{"compound": "In 4-mer on clean Ge(100) reconstructed p(2×2) with buckled dimers", "system": "most stable cluster geometry obtained, surface reaction not included", "method": "GGA-PBEsol", "remark": "the same calculation in r2SCAN+rVV10 missed its lab check; may include a change of the surface itself", "single-atom removal energy, referenced to an isolated adatom on the surface [eV]": 0.40}